DFT results

r²SCAN gives a Zn atom (bonded to 4 O; 3.23 Å from the defect) at an O vacancy with one H 4.0 Å away (charge -1; as H on metal; the missing O was bonded to 2 Ga and 2 Zn; the metals nearest to the vacant site are Ga at 1.3 Å, Zn at 1.8 Å, Zn at 2.1 Å, Zn at 3.2 Å and Zn at 3.4 Å) in amorphous gallium zinc oxide with an atomic Ga:Zn ratio of 1:1 (remark: not checked against measurements; a learned potential made the glass; metals trap two of the electrons; without the cell's charged background, about 0.2 eV higher per unit of positive charge; with the core hole its sign may differ) an initial-state Zn 1s binding-energy shift (relative to its element's mean in the defect-free film) of 0.15 eV and an initial-state Zn 1s binding-energy shift (relative to the same atom without the defect) of 0.17 eV.

r²SCAN predicts that a Zn atom (bonded to 4 O; 2.38 Å from the defect) at interstitial H (charge +1; as a hydroxyl; nearest metals Zn at 2.3 Å, Zn at 2.4 Å, Zn at 2.4 Å, Ga at 2.6 Å and Zn at 3.1 Å) in amorphous gallium zinc oxide with an atomic Ga:Zn ratio of 1:5 (remark: not checked against measurements; a learned potential made the glass; includes a lasting rearrangement of the glass; without the cell's charged background, about 0.2 eV higher per unit of positive charge; with the core hole its sign may differ) has an initial-state Zn 1s binding-energy shift (relative to its element's mean in the defect-free film) of -0.03 eV and an initial-state Zn 1s binding-energy shift (relative to the same atom without the defect) of 0.19 eV.

r²SCAN predicts that a Zn atom (bonded to 4 O; 2.53 Å from the defect) at an O vacancy holding two H (charge +2; as one H on metal and a hydroxyl; the missing O was bonded to 4 Zn; nearest metals Zn at 1.9 Å, Zn at 2.0 Å, Zn at 2.2 Å, Zn at 2.4 Å and Zn at 2.7 Å) in amorphous In-Zn oxide (In:Zn = 1:5) (remark: not checked against measurements; a learned potential made the glass; without the cell's charged background, about 0.2 eV higher per unit of positive charge; with the core hole its sign may differ) has an initial-state Zn 1s binding-energy shift (relative to its element's mean in the defect-free film) of -0.40 eV and an initial-state Zn 1s binding-energy shift (relative to the same atom without the defect) of -0.12 eV.

r²SCAN predicts that a Zn atom (bonded to 4 O; 3.46 Å from the defect) at interstitial H (charge +1; as a hydroxyl; nearest metals Zn at 2.3 Å, Zn at 2.4 Å, Ga at 2.5 Å, Zn at 2.5 Å and Zn at 2.5 Å) in amorphous gallium zinc oxide with an atomic Ga:Zn ratio of 1:2 (remark: not checked against measurements; a learned potential made the glass; without the cell's charged background, about 0.2 eV higher per unit of positive charge; with the core hole its sign may differ) has an initial-state Zn 1s binding-energy shift (relative to its element's mean in the defect-free film) of 0.42 eV and an initial-state Zn 1s binding-energy shift (relative to the same atom without the defect) of 0.12 eV.

r²SCAN gives a Zn atom (bonded to 4 O; 3.38 Å from the defect) at interstitial H (charge -1; as H on metal; nearest metals Zn at 1.6 Å, In at 1.9 Å, Zn at 2.4 Å, Zn at 3.1 Å and Zn at 3.4 Å) in amorphous indium zinc oxide with an atomic In:Zn ratio of 1:3 (remark: not checked against measurements; a learned potential made the glass; usually not the lowest form at this charge; without the cell's charged background, about 0.2 eV higher per unit of positive charge; with the core hole its sign may differ) an initial-state Zn 1s binding-energy shift (relative to its element's mean in the defect-free film) of -0.29 eV and an initial-state Zn 1s binding-energy shift (relative to the same atom without the defect) of -0.41 eV.

r²SCAN predicts that a Zn atom (bonded to 4 O; 3.93 Å from the defect) at interstitial H (charge +1; as a hydroxyl; nearest metals Zn at 2.4 Å, Zn at 2.5 Å, Zn at 2.6 Å, In at 2.7 Å and Zn at 3.0 Å) in amorphous indium zinc oxide with an atomic In:Zn ratio of 1:2 (remark: not checked against measurements; a learned potential made the glass; without the cell's charged background, about 0.2 eV higher per unit of positive charge; with the core hole its sign may differ) has an initial-state Zn 1s binding-energy shift (relative to its element's mean in the defect-free film) of -0.09 eV and an initial-state Zn 1s binding-energy shift (relative to the same atom without the defect) of 0.10 eV.

r²SCAN gives a Zn atom (bonded to 4 O; to 5 O without the defect; 2.39 Å from the defect) at an O vacancy with one H 2.2 Å away (charge -1; as H on metal; the missing O was bonded to 2 Ga and 1 Zn; the metals nearest to the vacant site are Ga at 1.4 Å, Ga at 1.6 Å, Zn at 2.4 Å, Ga at 2.7 Å and Zn at 3.1 Å) in amorphous gallium zinc oxide with an atomic Ga:Zn ratio of 5:1 (remark: not checked against measurements; a learned potential made the glass; metals trap two of the electrons; without the cell's charged background, about 0.2 eV higher per unit of positive charge; with the core hole its sign may differ) an initial-state Zn 1s binding-energy shift (relative to its element's mean in the defect-free film) of 0.44 eV and an initial-state Zn 1s binding-energy shift (relative to the same atom without the defect) of 0.51 eV.

r²SCAN gives a Zn atom (bonded to 4 O; to 5 O without the defect; 3.49 Å from the defect) at interstitial H (charge +1; as a hydroxyl; nearest metals In at 2.4 Å, Zn at 2.5 Å, Zn at 2.6 Å, In at 2.6 Å and In at 2.6 Å) in amorphous phase of In-Ga-Zn-O with 3:1:1 cation stoichiometry (remark: not checked against measurements; a learned potential made the glass; without the cell's charged background, about 0.2 eV higher per unit of positive charge; with the core hole its sign may differ) an initial-state Zn 1s binding-energy shift (relative to its element's mean in the defect-free film) of -0.11 eV and an initial-state Zn 1s binding-energy shift (relative to the same atom without the defect) of 0.38 eV.

r²SCAN predicts that a Zn atom (bonded to 4 O; 3.70 Å from the defect) at an O vacancy holding one H (charge +1; as H on metal; the missing O was bonded to 1 Ga and 2 Zn; nearest metals Ga at 1.8 Å, Zn at 2.1 Å, Zn at 2.8 Å, Zn at 3.2 Å and Zn at 3.3 Å) in amorphous In-Ga-Zn oxide (In:Ga:Zn = 1:1:4) (remark: not checked against measurements; a learned potential made the glass; without the cell's charged background, about 0.2 eV higher per unit of positive charge; with the core hole its sign may differ) has an initial-state Zn 1s binding-energy shift (relative to its element's mean in the defect-free film) of 0.03 eV and an initial-state Zn 1s binding-energy shift (relative to the same atom without the defect) of 0.03 eV.

r²SCAN gives a Zn atom (bonded to 4 O; 2.99 Å from the defect) at an O vacancy holding one H (charge +1; as H on metal; the missing O was bonded to 2 In and 1 Ga; nearest metals Ga at 1.9 Å, In at 2.3 Å, In at 2.3 Å, Zn at 3.0 Å and In at 3.7 Å) in amorphous phase of In-Ga-Zn-O with 1:2:1 cation stoichiometry (remark: not checked against measurements; a learned potential made the glass; without the cell's charged background, about 0.2 eV higher per unit of positive charge; with the core hole its sign may differ) an initial-state Zn 1s binding-energy shift (relative to its element's mean in the defect-free film) of 0.03 eV and an initial-state Zn 1s binding-energy shift (relative to the same atom without the defect) of 0.10 eV.

r²SCAN predicts that a Zn atom (bonded to 3 O and 1 H; to 4 O without the defect; 1.84 Å from the defect) at an O vacancy holding one H (charge -1; as H on metal; the missing O was bonded to 2 In and 2 Zn; nearest metals Zn at 1.7 Å, In at 1.8 Å, Zn at 2.0 Å, In at 2.4 Å and In at 3.5 Å) in amorphous phase of In-Ga-Zn-O with 2:1:3 cation stoichiometry (remark: not checked against measurements; a learned potential made the glass; it may ionize in a larger cell; metals trap two of the electrons, and in HSE06 such forms are almost never as stable as charge +1; without the cell's charged background, about 0.2 eV higher per unit of positive charge; with the core hole its sign may differ) has an initial-state Zn 1s binding-energy shift (relative to its element's mean in the defect-free film) of 0.48 eV and an initial-state Zn 1s binding-energy shift (relative to the same atom without the defect) of 0.54 eV.

r²SCAN predicts that a Zn atom (bonded to 4 O; 3.09 Å from the defect) at interstitial H (charge +1; as a hydroxyl; nearest metals Zn at 2.4 Å, Zn at 2.4 Å, Zn at 2.5 Å, In at 2.8 Å and Ga at 2.8 Å) in amorphous phase of In-Ga-Zn-O with 1:3:6 cation stoichiometry (remark: not checked against measurements; a learned potential made the glass; includes a lasting rearrangement of the glass; without the cell's charged background, about 0.2 eV higher per unit of positive charge; with the core hole its sign may differ) has an initial-state Zn 1s binding-energy shift (relative to its element's mean in the defect-free film) of 0.27 eV and an initial-state Zn 1s binding-energy shift (relative to the same atom without the defect) of 0.14 eV.